First-principles data

Formula, System, Theory, Remark, Result
amorphous oxide with a metal composition of In:Ga:Zn = 1:1:4, "O atom (bonded to 3 Ga at 1.87 to 1.92 Å), defect-free, quenched sample 3", HSE06 on r2SCAN geometries, such values missed their lab check; a learned potential made the glass, electric quadrupole coupling constant C_Q of the O-17 nucleus 5.51 MHz
a-InGaZnO4, "O atom (bonded to 1 In and 2 Ga; 3.81 Å from the defect) at an O vacancy holding two H (charge 0; as one H on metal and a hydroxyl; the missing O was bonded to 3 In; nearest metals In at 2.0 Å, In at 2.1 Å, In at 2.3 Å, Zn at 3.0 Å and Zn at 3.2 Å)", HSE06 on r2SCAN geometries, such values missed their lab check; a learned potential made the glass; it may ionize in a larger cell; includes a lasting rearrangement of the glass, electric quadrupole coupling constant C_Q of the O-17 nucleus 5.99 MHz
In-Zn-O in the amorphous phase (In:Zn at. ratio 5:1), "O atom (bonded to 4 In; 2.27 Å from the defect) at an O vacancy holding two H (charge +2; as one H on metal and a hydroxyl; the missing O was bonded to 4 In and 1 Zn; nearest metals Zn at 2.0 Å, In at 2.3 Å, In at 2.6 Å, In at 2.7 Å and In at 2.8 Å)", LAK on r2SCAN geometries, such values missed their lab check; a learned potential made the glass, electric quadrupole coupling constant C_Q of the O-17 nucleus -1.76 MHz
In-Ga-O in the amorphous phase (In:Ga at. ratio 2:1), "O atom (bonded to 1 In and 2 Ga; 3.28 Å from the defect) at an O vacancy holding two H (charge +2; as one H on metal and a hydroxyl; the missing O was bonded to 3 In and 1 Ga; nearest metals In at 2.1 Å, Ga at 2.1 Å, In at 2.4 Å, In at 2.6 Å and In at 3.3 Å)", DFT-r2SCAN, such values missed their lab check; a learned potential made the glass, electric quadrupole coupling constant C_Q of the O-17 nucleus 6.15 MHz; EFG asymmetry parameter η 0.10
Ga-Zn-O in the amorphous phase (Ga:Zn at. ratio 5:1), "O atom (bonded to 2 Ga and 1 Zn; to 3 Ga and 1 Zn without the defect; 2.08 Å from the defect) at an O vacancy holding two H (charge +2; as one H on metal and a hydroxyl; the missing O was bonded to 3 Ga; nearest metals Ga at 1.8 Å, Ga at 1.9 Å, Ga at 2.2 Å, Ga at 3.4 Å and Ga at 3.7 Å)", HSE06 on r2SCAN geometries, such values missed their lab check; a learned potential made the glass, electric quadrupole coupling constant C_Q of the O-17 nucleus 6.31 MHz
a-In2O3, "O atom (bonded to 4 In at 2.06 to 2.18 Å), defect-free, quenched sample 2", DFT-r2SCAN, such values missed their lab check; a learned potential made the glass, electric quadrupole coupling constant C_Q of the O-17 nucleus 1.51 MHz; EFG asymmetry parameter η 0.84
amorphous In-Ga-Zn oxide (In:Ga:Zn = 2:1:1), "O atom (bonded to 2 In and 1 Ga; 3.66 Å from the defect) at an O vacancy holding one H (charge -1; as H on metal; the missing O was bonded to 2 In and 1 Ga; nearest metals In at 1.9 Å, Ga at 2.1 Å, In at 2.3 Å, Zn at 2.7 Å and Zn at 3.2 Å)", LAK on r2SCAN geometries, "such values missed their lab check; a learned potential made the glass; it may ionize in a larger cell; metals trap two of the electrons, and in HSE06 such forms are almost never as stable as charge +1", electric quadrupole coupling constant C_Q of the O-17 nucleus 5.43 MHz
amorphous oxide with a metal composition of In:Ga:Zn = 4:2:3, "O atom (neighbours In at 2.09 Å (which has 5 O), In at 2.12 Å (5 O), In at 2.20 Å (6 O); H at 2.30 Å; 2.3 Å from the defect) at interstitial H (charge -1; as H on metal; nearest metals Zn at 1.6 Å, In at 1.9 Å, In at 2.4 Å, In at 3.1 Å and In at 3.2 Å)", DFT-r2SCAN, such values missed their lab check; a learned potential made the glass; usually not the lowest form at this charge; includes a lasting rearrangement of the glass, electric quadrupole coupling constant C_Q of the O-17 nucleus 5.27 MHz; EFG asymmetry parameter η 0.41
Ga-Zn-O in the amorphous phase (Ga:Zn at. ratio 1:1), "O atom (bonded to 1 Ga and 3 Zn; 3.11 Å from the defect) at interstitial H (charge -1; as a hydroxyl; nearest metals Ga at 2.4 Å, Zn at 2.4 Å, Zn at 2.7 Å, Zn at 3.1 Å and Zn at 3.2 Å)", LAK on r2SCAN geometries, "such values missed their lab check; a learned potential made the glass; metals trap two of the electrons, and in HSE06 such forms are almost never as stable as charge +1; includes a lasting rearrangement of the glass", electric quadrupole coupling constant C_Q of the O-17 nucleus -1.71 MHz
In-Zn-O in the amorphous phase (In:Zn at. ratio 1:1), "O atom (bonded to 3 In and 1 Zn at 2.04 to 2.41 Å), defect-free, quenched sample 4", DFT-r2SCAN, such values missed their lab check; a learned potential made the glass, electric quadrupole coupling constant C_Q of the O-17 nucleus -1.42 MHz; EFG asymmetry parameter η 0.69
amorphous In-Ga oxide (In:Ga = 1:1), "O atom (bonded to 3 In and 1 Ga at 1.93 to 2.57 Å), defect-free, quenched sample 2", r2SCAN with semicore states, such values missed their lab check; a learned potential made the glass, electric quadrupole coupling constant C_Q of the O-17 nucleus -2.77 MHz
amorphous oxide with a metal composition of In:Ga:Zn = 1:3:2, "O atom (bonded to 1 In, 2 Ga and 1 Zn at 1.91 to 2.34 Å), defect-free, quenched sample 4", LAK on r2SCAN geometries, "such values missed their lab check; a learned potential made the glass; the sign means little, as η is near 1", electric quadrupole coupling constant C_Q of the O-17 nucleus -2.03 MHz
In-Zn-O in the amorphous phase (In:Zn at. ratio 2:1), "O atom (bonded to 2 In and 2 Zn; 3.09 Å from the defect) at an O vacancy holding one H (charge +1; as H on metal; the missing O was bonded to 2 In and 2 Zn; nearest metals In at 2.1 Å, Zn at 2.2 Å, Zn at 2.6 Å, In at 2.6 Å and Zn at 3.3 Å)", HSE06 on r2SCAN geometries, such values missed their lab check; a learned potential made the glass, electric quadrupole coupling constant C_Q of the O-17 nucleus -2.14 MHz
a-Ga2O3, "O atom (bonded to 3 Ga; 2.80 Å from the defect) at interstitial H (charge +1; as a hydroxyl; nearest metals Ga at 2.3 Å, Ga at 2.6 Å, Ga at 2.7 Å, Ga at 2.8 Å and Ga at 2.9 Å)", LAK on r2SCAN geometries, such values missed their lab check; a learned potential made the glass; includes a lasting rearrangement of the glass, electric quadrupole coupling constant C_Q of the O-17 nucleus 5.97 MHz
amorphous In-Ga-Zn oxide (In:Ga:Zn = 2:3:1), "O atom (bonded to 3 Ga at 1.80 to 1.94 Å), defect-free, quenched sample 2", DFT-r2SCAN, such values missed their lab check; a learned potential made the glass, electric quadrupole coupling constant C_Q of the O-17 nucleus 5.15 MHz; EFG asymmetry parameter η 0.65
amorphous Ga-Zn oxide (Ga:Zn = 1:2), "O atom (bonded to 3 Ga at 1.83 to 2.08 Å), defect-free, quenched sample 1", HSE06 on r2SCAN geometries, such values missed their lab check; a learned potential made the glass, electric quadrupole coupling constant C_Q of the O-17 nucleus 5.55 MHz
amorphous oxide with a metal composition of In:Ga:Zn = 1:1:2, "O atom (bonded to 1 In, 1 Ga and 1 Zn; 2.61 Å from the defect) at interstitial H (charge +1; as a hydroxyl; nearest metals Zn at 2.5 Å, Zn at 2.6 Å, In at 2.7 Å, In at 2.8 Å and Ga at 2.9 Å)", DFT-r2SCAN, such values missed their lab check; a learned potential made the glass; includes a lasting rearrangement of the glass, electric quadrupole coupling constant C_Q of the O-17 nucleus 5.60 MHz; EFG asymmetry parameter η 0.48
In-Ga-O in the amorphous phase (In:Ga at. ratio 3:1), "O atom (bonded to 2 In and 1 Ga at 1.83 to 2.18 Å), defect-free, quenched sample 4", DFT-r2SCAN, such values missed their lab check; a learned potential made the glass, electric quadrupole coupling constant C_Q of the O-17 nucleus 3.39 MHz; EFG asymmetry parameter η 0.46
amorphous oxide with a metal composition of In:Ga:Zn = 5:1:6, "O atom (bonded to 2 In and 1 Zn; 1.56 Å from the defect) at an O vacancy holding two H (charge +2; as one H on metal and a hydroxyl; the missing O was bonded to 1 In, 1 Ga and 1 Zn; nearest metals Zn at 1.7 Å, Ga at 2.0 Å, In at 2.8 Å, Zn at 3.3 Å and Zn at 3.3 Å)", HSE06 on r2SCAN geometries, such values missed their lab check; a learned potential made the glass, electric quadrupole coupling constant C_Q of the O-17 nucleus 2.59 MHz
amorphous In-Ga-Zn oxide (In:Ga:Zn = 1:4:1), "O atom (bonded to 3 Ga; 3.79 Å from the defect) (the 3rd highest in coupling of 3 such) at interstitial H (charge -1; as a hydroxyl; nearest metals Ga at 2.4 Å, In at 2.4 Å, Ga at 2.6 Å, Ga at 2.7 Å and Ga at 3.3 Å)", HSE06 on r2SCAN geometries, "such values missed their lab check; a learned potential made the glass; metals trap two of the electrons, and in HSE06 such forms are almost never as stable as charge +1; includes a lasting rearrangement of the glass", electric quadrupole coupling constant C_Q of the O-17 nucleus 3.85 MHz
amorphous In-Ga-Zn oxide (In:Ga:Zn = 2:1:3), "O atom (bonded to 1 In and 3 Zn at 1.99 to 2.05 Å), defect-free, quenched sample 2", HSE06 on r2SCAN geometries, such values missed their lab check; a learned potential made the glass, electric quadrupole coupling constant C_Q of the O-17 nucleus -2.07 MHz
In-Zn-O in the amorphous phase (In:Zn at. ratio 1:3), "O atom (bonded to 1 In and 3 Zn; 3.49 Å from the defect) at interstitial H (charge -1; as a hydroxyl; nearest metals Zn at 2.3 Å, Zn at 2.4 Å, Zn at 2.5 Å, Zn at 2.7 Å and Zn at 2.9 Å)", HSE06 on r2SCAN geometries, "such values missed their lab check; a learned potential made the glass; it may ionize in a larger cell; metals trap two of the electrons, and in HSE06 such forms are almost never as stable as charge +1; includes a lasting rearrangement of the glass", electric quadrupole coupling constant C_Q of the O-17 nucleus 2.41 MHz
amorphous oxide with a metal composition of In:Ga:Zn = 5:1:3, "O atom (bonded to 3 In and 1 Zn; 3.17 Å from the defect) at an O vacancy holding two H (charge +2; as one H on metal and a hydroxyl; the missing O was bonded to 3 In and 1 Zn; nearest metals In at 2.1 Å, In at 2.1 Å, In at 2.6 Å, Zn at 2.7 Å and In at 3.6 Å)", DFT-r2SCAN, such values missed their lab check; a learned potential made the glass; includes a lasting rearrangement of the glass, electric quadrupole coupling constant C_Q of the O-17 nucleus 2.72 MHz; EFG asymmetry parameter η 0.31
amorphous In-Ga-Zn oxide (In:Ga:Zn = 3:2:1), "O atom (bonded to 2 In, 1 Ga and 1 Zn; 3.96 Å from the defect) at an O vacancy holding one H (charge +1; as H on metal; the missing O was bonded to 2 In and 1 Zn; nearest metals In at 1.9 Å, Zn at 2.3 Å, In at 2.6 Å, Ga at 2.9 Å and Ga at 3.3 Å)", HSE06 on r2SCAN geometries, such values missed their lab check; a learned potential made the glass; includes a lasting rearrangement of the glass, electric quadrupole coupling constant C_Q of the O-17 nucleus 1.15 MHz
amorphous In-Ga-Zn oxide (In:Ga:Zn = 4:1:1), "O atom (bonded to 2 In and 1 Zn at 1.89 to 2.14 Å), defect-free, quenched sample 4", HSE06 on r2SCAN geometries, such values missed their lab check; a learned potential made the glass, electric quadrupole coupling constant C_Q of the O-17 nucleus 4.40 MHz
amorphous oxide with a metal composition of In:Ga:Zn = 3:1:2, "O atom (bonded to 1 In, 1 Ga and 1 Zn; 2.76 Å from the defect) at an O vacancy holding two H (charge 0; as two H on metals; the missing O was bonded to 4 In; nearest metals In at 1.9 Å, In at 2.2 Å, In at 2.4 Å, In at 2.4 Å and Ga at 3.4 Å)", LAK on r2SCAN geometries, such values missed their lab check; a learned potential made the glass, electric quadrupole coupling constant C_Q of the O-17 nucleus 3.84 MHz
amorphous oxide with a metal composition of In:Ga:Zn = 1:3:6, "O atom (bonded to 1 Ga and 3 Zn; 3.99 Å from the defect) at an O vacancy holding two H (charge +2; as one H on metal and a hydroxyl; the missing O was bonded to 1 In, 1 Ga and 2 Zn; nearest metals Ga at 1.9 Å, Zn at 2.0 Å, Zn at 2.2 Å, In at 3.1 Å and Ga at 3.5 Å)", DFT-r2SCAN, such values missed their lab check; a learned potential made the glass, electric quadrupole coupling constant C_Q of the O-17 nucleus 3.23 MHz; EFG asymmetry parameter η 0.42
amorphous oxide with a metal composition of In:Ga:Zn = 2:2:1, "O atom (bonded to 2 In and 1 Ga at 1.86 to 2.15 Å), defect-free, quenched sample 1", LAK on r2SCAN geometries, such values missed their lab check; a learned potential made the glass, electric quadrupole coupling constant C_Q of the O-17 nucleus 2.47 MHz